First-principles data

According to r²SCAN+rVV10, hexagonal SnBr2 (P63/m, No. 176) has an in-plane (ab) hole effective mass of 5.4 m₀ and a hole effective mass along [001] of 1.2 m₀.
At the r²SCAN+rVV10 level, monoclinic K2CeUTe4 (P2/m, No. 10) shows a ⟨q_Bader⟩(K) of 0.79 e, a ⟨q_Bader⟩(Ce) of 1.72 e, a ⟨q_Bader⟩(U) of 1.73 e and a ⟨q_Bader⟩(Te) of -1.26 e.
At the r²SCAN+U level, monoclinic AgCu2F6 (P21/c, No. 14) shows a theoretical minimum vertical gap between the valence and conduction bands of 1.27 eV.
At the r²SCAN+rVV10 level, orthorhombic TlPdUSe3 (Cmcm, No. 63) shows an n-type DOS effective mass of 7.6 m₀, a CB effective density of states at 300 K of 5.3e+20 per cm³, an energy separation to the next conduction band of the same spin of 0.00 eV, a hole effective mass m_h* of 2.3 m₀, a DOS effective mass m*_DOS (holes) of 5.2 m₀ and a N_v at 300 K of 3e+20 per cm³.
According to DFT-r2SCAN, cubic BaPd3S4 (Pm-3n, No. 223) has a plasma frequency of 1.18 eV, a root-mean-square Fermi velocity of 2.87 ×10⁵ m/s and a λ × ρ_0 of 110 ×10⁻¹⁶ Ω m².
According to DFT-r2SCAN, tetragonal Au4Sn2GeBi (I4/mmm, No. 139) has an energy width ΔE of the hyperbolic window of 0.00 eV and an avg. Im ε_inter for λ from 800 to 2500 nm of 43.
At the r²SCAN+U level, triclinic La4CuZnRh2O12 (P-1, No. 2) shows a volume of 12.4 Å^3/atom.
At the DFT-r2SCAN level, rhombohedral SrAgF6 (R-3m, No. 166) shows a ⟨q_Bader⟩(Ag) of 1.77 e, a ⟨q_Bader⟩(Sr) of 1.78 e and a ⟨q_Bader⟩(F) of -0.59 e.
According to r²SCAN+rVV10, triclinic C12H13CuNO3 (P-1, No. 2) has a H–C nearest-neighbor distance of 1.08 Å, a C–O nearest-neighbor distance of 1.29 Å, a N–C nearest-neighbor distance of 1.33 Å and a Cu–O nearest-neighbor distance of 1.91 Å.
At the r²SCAN shifted to the HSE06 gap level, orthorhombic Sr7TiN6 (Pbcn, No. 60) shows a n_∞ of 2.38, an optical permittivity ε_opt of 5.69, a refractive index at 589 nm of 2.58, a birefringence in the long-wavelength limit of 0.032, a birefringence value (Δn) at λ = 589 nm of 0.068 and a direct optical absorption onset E_onset at 1 μm⁻¹ of 2.73 eV.
At the DFT-r2SCAN level, tetragonal MoFe3Pt12 (P4/mmm, No. 123) shows a Mo 4d PDOS at E_F (states/eV/Mo atom) of 1.27, a Fe 3d PDOS at E_F (states/eV/Fe atom) of 0.53 and a Pt 5d PDOS at E_F (states/eV/Pt atom) of 0.60.
According to r²SCAN+rVV10 shifted to the HSE06 gap, monoclinic TiSn2Se6 (C2/m, No. 12) has a theoretical energy difference ΔE (absorption onset minus band gap) of 0.66 eV, a direct optical absorption onset E_onset at 10 μm⁻¹ of 1.33 eV, an optical absorption coefficient for vertical transitions at a wavelength of 589 nm of 24 per μm and a η_max of an ideal 0.5 μm thick solar cell (direct transitions only) of 10.9 %.
According to r²SCAN shifted to the HSE06 gap, monoclinic TaP2O7 (P21, No. 4) has a n_∞ of 1.73, an optical permittivity ε_opt of 2.99, a refractive index at 589 nm of 1.98, a birefringence in the long-wavelength limit of 0.099, a birefringence value (Δn) at λ = 589 nm of 0.535 and a direct optical absorption onset E_onset at 1 μm⁻¹ of 1.85 eV.
According to DFT-r2SCAN, orthorhombic V12GaSi3 (Pmmm, No. 47) has a Bader volume averaged over V sites of 11.5 Å³, a Bader volume averaged over Ga sites of 17.0 Å³ and a Bader volume averaged over Si sites of 17.6 Å³.
At the DFT-r2SCAN level, tetragonal CoAl3 (P42/mnm, No. 136) shows a Co 3d PDOS at E_F (states/eV/Co atom) of 0.38 and an Al 3p PDOS at E_F (states/eV/Al atom) of 0.12.
At the r²SCAN+U level, trigonal SrScPuO6 (P-31c, No. 163) shows an unsigned on-site spin magnetic moment (Pu, w/ SOC) of 1.12 Bohr magnetons and a total spin moment M_spin with spin–orbit coupling (SOC) of 0.96 μB per formula unit.
According to DFT-HSE06, Ti3CSe3 (P21/m) has a theoretical band gap of 0.00 eV.
At the DFT-r2SCAN level, Rb2HgF6 (Fm-3m) shows an effective mass of electrons of 3.60 m₀.
At the DFT-r2SCAN level, Hf5Fe4Ru (P4/mmm) shows a Hf–Fe nearest-neighbor distance of 2.72 Å and a Hf–Ru nearest-neighbor distance of 2.78 Å.
According to DFT-r2SCAN, orthorhombic SrAu3Al3 (Pmmn, No. 59) has a theoretical band gap of 0.00 eV.
According to DFT-r2SCAN, tetragonal ErNi10Si2 (P4/nmm, No. 129) has a σ_abs/V for a small spherical nanoparticle in water at λ = 400–700 nm of 15 μm²/μm³ and a σ_abs/V for a small spherical nanoparticle in water at λ = 700–1350 nm of 4.5 μm²/μm³.
According to DFT-r2SCAN, tetragonal VPd6Cd (P4/mmm, No. 123) has a ⟨q_Bader⟩(V) of 1.32 e, a ⟨q_Bader⟩(Pd) of -0.31 e and a ⟨q_Bader⟩(Cd) of 0.51 e.
According to r²SCAN+U, trigonal AcNiRuO6 (P312, No. 149) has a ΔE_f of -1.83 eV/atom.
At the DFT-r2SCAN level, orthorhombic Y2Pt (Cmc21, No. 36) shows a theoretical band-gap energy (incl. SOC) of 0.00 eV.